First-principles data

transition-state theory on HSE06-D3(BJ)//r²SCAN+rVV10 gives the reaction Ge-H* + WF6 → Ge-WF5* + HF (ligand exchange on a hydrogen-ended surface) on Ge(111):H with one H bonded to each outermost Ge (surface supercell of 1.25 nm²) (remark: not checked against measurements; its electronic state is in doubt) a log10 of the rate constant of crossing the barrier in s⁻¹ (from the adsorbed state, 100 °C) of -10.2, a log10 of the rate constant of crossing the barrier in s⁻¹ (from the adsorbed state, 200 °C) of -5.7, a log10 of the rate constant of crossing the barrier in s⁻¹ (from the adsorbed state, 300 °C) of -2.7 and a log10 of the rate constant of crossing the barrier in s⁻¹ (from the adsorbed state, 400 °C) of -0.6.
HSE06 on r²SCAN geometries gives nitrogen interstitial at the 30° Shockley partial in carbon (C) (Fd-3m) (Burgers vector 1/6⟨112⟩, line along ⟨110⟩, glide plane (111), core structure: glide set, with its core atoms paired along the line, one defect per 10.1 Å of line) (remark: the same calculation in r2SCAN missed its lab check in Si) a binding energy to the dislocation (positive if they attract, charge 0) of 4.37 eV, a binding energy to the dislocation (positive if they attract, charge +1) of 4.88 eV and a binding energy to the dislocation (positive if they attract, charge -1) of 5.24 eV.
r²SCAN gives a native Mo interstitial (Mo_i) in molybdenum disilicide (MoSi2) (I4/mmm) (remark: not checked against measurements; its lowest form is Mo on Si's site plus Si interstitial; may not be converged with the cell's size) an effective formation energy (stoichiometric crystal at 300 °C) of 8.89 eV and a binding energy (positive if they attract) (Mo on Si's site and Si interstitial) of 1.48 eV.
r²SCAN ΔSCF on HSE06 geometries gives an O atom (bonded to 3 Hf at 2.05 to 2.20 Å; 3.4 Å from the defect's centre; 1.9 Å into the amorphous HfO2 from the interface) at a Ge dangling bond (backed by three Ge) (charge -1; 0.2 Å into the Ge from the interface) in a stack of HfO2/Ge(001) (remark: atoms' shifts narrowly missed their lab check; one small model of the interface; includes a wider rearrangement of the stack) a core-level O 1s binding-energy shift (relative to the mean line inside the amorphous HfO2 without the defect) of -0.79 eV.
LAK on r²SCAN geometries predicts that an O atom (bonded to 1 In and 2 Ga; 2.77 Å from the defect) at an O vacancy (charge 0; the missing O was bonded to 3 Ga; nearest metals Ga at 1.4 Å, Ga at 1.6 Å, Ga at 2.8 Å, Ga at 3.2 Å and Ga at 3.4 Å) in In-Ga-O in the amorphous phase (In:Ga at. ratio 1:5) (remark: such values missed their lab check; a learned potential made the glass) has a quadrupole coupling C_Q of ¹⁷O of 4.73 MHz.
B3LYP-D4/C-PCM with no outer waters gives the aqueous [PtCl(OH)3]²⁻ ion (sq. planar, 2S + 1 = 1) a highest harmonic wavenumber of 3786 cm-1.
r²SCAN predicts that tantalum trialuminide (TaAl3) (I4/mmm) (D0₂₂, shear on (001) in the [010] direction under P = 4 GPa, remaining stresses relaxed, stress and strain relative to the hydrostatic reference) (remark: past the first instability in r2SCAN) has a strain enthalpy (at 24.5% shear strain) of 289.6 meV/atom, a strain enthalpy (at 28% shear strain) of 355.8 meV/atom, a strain enthalpy (at 30% shear strain) of 392.8 meV/atom, a strain enthalpy (at 31.5% shear strain) of 421.4 meV/atom, a strain enthalpy (at 32.4% shear strain) of 435.0 meV/atom and a strain enthalpy (at 33.2% shear strain) of 444.2 meV/atom.
HSE06 on r²SCAN geometries predicts that an O atom (bonded to 3 In; 3.13 Å from the defect) at an O vacancy holding one H (charge -1; as H on metal; the missing O was bonded to 4 In; nearest metals In at 1.6 Å, In at 2.0 Å, In at 2.3 Å, In at 2.7 Å and In at 3.8 Å) in amorphous In-Ga-Zn oxide (In:Ga:Zn = 4:1:1) (remark: such values missed their lab check; a learned potential made the glass; it may ionize in a larger cell; metals trap two of the electrons, and in HSE06 such forms are almost never as stable as charge +1) has a quadrupole coupling C_Q of ¹⁷O of 5.30 MHz.
HSE06 gives the vacancy-Al pair (V_Ca–Al_Ca) in alpha-calcium fluoride (ground-state configuration along the migration path) (remark: a rival form or path lies close; not checked against measurements) a lowest principal value of the elastic dipole (positive if it expands the crystal) (charge -1, Fermi level at the valence band top) of 4.2 eV, a middle principal value of the elastic dipole (positive if it expands the crystal) (charge -1, Fermi level at the valence band top) of 6.1 eV and a highest principal value of the elastic dipole (positive if it expands the crystal) (charge -1, Fermi level at the valence band top) of 7.2 eV.
DD-r²SCAN predicts that F on O's site next to Mg on Al's site in θ-Al2O3 (C2/m) (in its lowest form at each charge) (remark: not checked against measurements) has a transition level above valence band (+1/0) of 1.29 eV, a pressure coefficient of the transition level's height above the valence band (+1/0) of -9 meV/GPa and a pressure coefficient of the transition level's depth below the conduction band (+1/0) of 54 meV/GPa.
r²SCAN on r²SCAN+rVV10 geometries predicts that 2H-WSe2 (P63/mmc) with 6.25% of the Se atoms replaced by Sb (2.0×10²¹ cm⁻³) (layered bulk, neutral dopants in a periodic supercell, undoped r2SCAN+rVV10 lattice parameters, without SOC) (remark: not checked against measurements) has a shift on doping of the lowest level into which the conduction band edge splits (minority spin) of 0.028 eV, a spectral weight of the lowest level into which the conduction band edge splits (minority spin) of 83 %, a shift on doping of the second-lowest level into which the conduction band edge splits (minority spin) of 0.157 eV and a spectral weight of the second-lowest level into which the conduction band edge splits (minority spin) of 8 %.
HSE06 gives Ag on Ti's site in tetragonal SrTiO3 (I4/mcm) (net spin 2 μB at charge -1 and 1 μB at charge -2) (remark: the carrier changes its orbital on the way; depends on the cell's size; may include a distortion of the host itself; from an extrapolated curve; such barriers missed their lab check, and real ones can be far lower) a classical capture barrier from the configuration-coordinate curves (electron capture at charge -1) of 0.15 eV.
rev-vdW-DF2 predicts that a 6-atom Co cluster on bare wurtzite ZnO(10-10) (unreacted with the surface) (remark: the same calculation in r2SCAN+rVV10 missed its lab check; a larger cell may hold a lower, longer shape; rests on an intact structure that is metastable against reacting with the surface; the flat form isn't level) has an energy of the heaped or upright form less the flat-lying form of 0.03 eV.
r²SCAN predicts that an O atom (bonded to 2 Ga and 1 Zn; 3.11 Å from the defect) at interstitial H (charge +1; as a hydroxyl; nearest metals Ga at 2.4 Å, Zn at 2.6 Å, Ga at 2.6 Å, Zn at 3.1 Å and Ga at 3.1 Å) in amorphous Ga-Zn oxide (Ga:Zn = 5:1) (remark: not checked against measurements; a learned potential made the glass; includes a lasting rearrangement of the glass; without the cell's charged background, about 0.2 eV higher per unit of positive charge; with the core hole its sign may differ) has an initial-state O 1s binding-energy shift (relative to its element's mean in the defect-free film) of -0.18 eV and an initial-state O 1s binding-energy shift (relative to the same atom without the defect) of -0.15 eV.
r²SCAN+rVV10 predicts that monoclinic (P21/c) ZrO2 with Ca on 6.25% of the cation sites and compensating vacancies on 3.12% of the O sites (clamped to the polar phase's (001) plane at +2% biaxial strain, in its own lowest orientation, one quasi-random Zr30Ca2O62 cell) has a density of 5.591 g/cm³ and an effective polar phonon frequency of 344 cm-1.
optB88-vdW//rev-vdW-DF2 predicts that the reaction Pt(CH3)2(CO)2* → Pt(CH2)(CH3)(CO)2* + H* on Si-terminated PtSi(011) (axes b < a < c) precovered with 2.5 H per nm² (1.58 nm² cell) (remark: the same calculation in rev-vdW-DF2 missed its lab check on clean surfaces' barriers; it may split as it lands) has an activation barrier from the adsorbed reactant of 1.46 eV.
PBEsol + non-self-consistent spin-orbit coupling on rescaled r²SCAN geometries gives a free-standing wire, 0.81 nm across and running along [100], of iridium monosilicide (IrSi) (Pnma) (periodic Ir10Si10 cell of 20 atoms, current parallel to the wire, at 300 K) (remark: not checked against measurements; partly reconstructed from the ideal cut) a ballistic conductance (Fermi level shifted by -0.2 eV) of 1.27 G₀, a ballistic conductance (Fermi level shifted by -0.1 eV) of 1.50 G₀, a ballistic conductance (Fermi level shifted by +0.1 eV) of 1.27 G₀ and a ballistic conductance (Fermi level shifted by +0.2 eV) of 1.20 G₀.
B3LYP-D4/C-PCM with no outer waters gives the aqueous [Sn(C3H2O4)2]²⁻ ion (seesaw, singlet, ligand bound by 4 carboxyl O; ligand, in any protonation state: malonate) a highest harmonic wavenumber of 3164 cm-1.
r²SCAN+rVV10 predicts that the reaction Zn-O + H2O → Zn-OH + H-O of one molecule with one Zn-O bond in amorphous phase of ZnSnO3 (at one 1.98 Å bond picked for a low product, with the attacked Zn bonded to 5 O, and the leaving O to 2 Zn and 2 Sn at angles of 94°, 102° and 108° to the bond, with the molecule beside it, before it reacts) (remark: a learned potential made the glass) has a Bader charge of the attacked Zn of 1.31 e, a Bader charge of the leaving O of -1.26 e, a Bader charge of the molecule's O of -1.34 e and a Bader charge of the transferred H of 0.67 e.
PBEsol on HSE06 geometries gives Al on La's site next to Sr on La's site in hexagonal La2O3 (P-3m1) (charge 0, spin 1/2, about C1 symmetry, nucleus: O with 1 Al at 1.79 Å and 3 La at 2.49 to 3.24 Å, 2.74 Å from the atom with the most spin) (remark: a lower, rearranged state exists) an isotropic ¹⁷O hyperfine coupling a of -13.5 MHz, an axial ¹⁷O hyperfine coupling b (A∥ = a + 2b) of -27.1 MHz, a quadrupole coupling eQVzz/h of ¹⁷O of 2.59 MHz and a net spin on the atom (in its Voronoi cell) of 0.181 electrons.
PBEsol gives the band of the C-C stretch of CH bonded to two C and Hf (the lower in wavenumber of 2 such; one mode per cell) at the reacting site before the step O-H* + O-Hf(C5H5)(NMe2)2* → (O)2Hf(C5H5)(NMe2)* + HNMe2 (earlier: HfCp(NMe2)3 binds at O-H and loses NMe2 as HNMe2) on a-SiO2 (4.1 OH/nm²) (simulation cell of 1.5 nm²) (remark: not checked against measurements; one small patch, and a learned potential made the glass; rough, from few k-points) an infrared intensity (per cell, summed over both in-plane directions) of 0.1 km/mol.
r²SCAN+rVV10//rev-vdW-DF2 gives the reaction Ni(acac)2* → Ni(CH3C(O)CHC(CH2)O)(acac)* + H* on Ni/Si-terminated NiSi(111) precovered with 1.3 acac per nm² (1.54 nm² cell, acac: acetylacetonate) (remark: the same calculation in rev-vdW-DF2 missed its lab check on clean surfaces' barriers) an activation barrier from the adsorbed reactant of 1.19 eV and an energy of the transition state relative to the gas-phase reactant of -0.75 eV.
r²SCAN molecular dynamics gives the Hf primary knock-on atom (PKA) in hafnium oxide (HfO2) (baddeleyite-type monoclinic phase, a < b < c, β = 99°, 7 O neighbours, 192 atoms at 0 K, PKA launched ≈3° from [010], at 38° to the closest bond vector, impact parameter 1.3 Å to the O atom 1.6 Å along the path, one run with a 42.8 eV PKA) a potential energy over the perfect crystal's (at 9.58 fs) of 4.84 eV, a potential energy over the perfect crystal's (at 12.96 fs) of 6.93 eV, a potential energy over the perfect crystal's (at 18.29 fs) of 10.35 eV, a potential energy over the perfect crystal's (at 28.03 fs) of 12.21 eV, a potential energy over the perfect crystal's (at 40.68 fs) of 13.01 eV and a potential energy over the perfect crystal's (at 62.06 fs) of 24.14 eV.
HSE06 gives a Si dangling bond (backed by three C) near the interface of SiO2 on the polar faces of 4H-SiC (0.8 Å into the 4H-SiC from interface 1, the Si face, (0001), of 4H-SiC against SiO2, total charge 0, reaction: Si-F + H2O → Si-OH + HF) (remark: one path at one site in one model; the bonds that change differ from those named; not checked against measurements) a forward barrier of 2.67 eV, a reverse barrier of 2.27 eV and a reaction energy (final less initial state) of 0.39 eV.
r²SCAN+rVV10 predicts that the etch step (*N)3SiF + HF(g) → (*N)2SiF2 + *NH (HF breaking the Si-N back bond, with a neighbouring group of the surface as the proton's relay) on a-Si3N4 surface at coverages of 4.3 nm⁻² for NH2 and 4.3 nm⁻² for NH (cleavage of the 1.74 Å bond of the Si initially coordinated by F at 1.61 Å and N at 1.74, 1.74 and 1.75 Å, cell area 1.16 nm²) (remark: a proton is already shared or passed in the adsorbed state; one patch of a glass that a learned potential made; one site of one small amorphous model; the saddle covers only a later part of the step; the surface is metastable, as it has a lower form) has a zero-point correction to the activation barrier (from the adsorbed state) of -0.09 eV.
r²SCAN+rVV10 gives the band of the bend of GeH bonded to three Si (2 modes per cell) at the reacting site before the step O-H* + MoO2Cl2 → O-MoO2Cl* + HCl on Si0.5Ge0.5(100), with OH on each dimer's Si and H on its Ge, on alternate sides of the row (1.2 nm² cell) (remark: one random arrangement of the alloy) a harmonic wavenumber of the band's lowest mode of 548 cm-1 and a harmonic wavenumber of the band's highest mode of 573 cm-1.
transition-state theory on ωB97M-V//r²SCAN+rVV10 gives the reaction O-TiF3* + H2O → O-TiF2(OH)* + HF (co-reactant's ligand exchange; following O-H* + TiF4 → O-TiF3* + HF; the grafted Ti is bonded to one O and one OH of the surface) on hydroxylated anatase TiO2(001), with 4.7 terminal OH per nm² (1.28 nm² cell) (remark: r2SCAN+rVV10 missed its lab check on barriers; the products lie above the transition state) a log10 of the rate constant of crossing the barrier in s⁻¹ (from the adsorbed state, 300 °C) of 5.0 and a log10 of the rate constant of crossing the barrier in s⁻¹ (from the adsorbed state, 400 °C) of 6.0.
r²SCAN on an unrelaxed geometry taken from a crystal gives gaseous Os(C10H14)(acac)2 (C10H14 has SMILES CC1=CCC2C=CCC1C2) (from the crystal with space group P21/c, 4 formula units per primitive cell, hypothetical packing copied from the Ru analogue) an energy of the S = 1 state relative to the S = 0 state of 214 kJ/mol.
DD-r²SCAN predicts that a vanadium dopant on a Si site in sinoite (disilicon dinitride oxide) (spin magnetic moments of 2 and 3 μB in charge states -1 and -2, respectively) has a mass-weighted displacement ΔQ between the charge states (-1/-2) of 2.24 amu^½ Å and a largest displacement of an atom between the charge states (-1/-2) of 0.35 Å.
harmonic transition-state theory on optB88-vdW//rev-vdW-DF2 predicts that the reaction ScCp3* + H* → ScCp2* + CpH* on Sc/Si-terminated ScSi(010) (axes c < a < b) (remark: the same calculation in rev-vdW-DF2 missed its lab check on barriers; an adsorbate's ring lies on the surface, and has nearly left its metal; the barrier may be far too high, as the path may not begin at the reactant's lowest pose; only an estimate, as no saddle converged) has a log10 of the forward rate constant in s⁻¹ (200 °C, per site at unit coverages) of 4.0, a log10 of the forward rate constant in s⁻¹ (300 °C, per site at unit coverages) of 5.7 and a log10 of the forward rate constant in s⁻¹ (400 °C, per site at unit coverages) of 6.9.
r²SCAN+rVV10 on r²SCAN geometries predicts that an extra Au atom in amorphous fluorosilicate glass (SiOF) with 7% F (ground-state site in each structural model, averaged over models) (remark: not checked against measurements; the glass is a bond-switching model; inside a band) has a transition level above valence band (+2/+1) of -0.87 eV.
optB88-vdW//rev-vdW-DF2 gives the reaction Si3H8* → SiH3SiH2* + SiH3* on Si-terminated CoSi2(111) whose surface already holds 6.3 CH2CHCH2 per nm² (A = 1.12 nm²) (remark: the same calculation in rev-vdW-DF2 missed its lab check on clean surfaces' barriers; the surface itself rearranges; the layer rearranges into a higher form than its reference, and a lower one may exist; the search may have missed a lower arrangement of the layer; no saddle, and the path may rise further) an energy of the proposed path's top above the separately adsorbed products of 1.60 eV.